At the r²SCAN level, WNb2C3 (space group Amm2) shows a total EPC strength λ of 1.071 and an electronic mean free path at room temperature of 2.105 nm.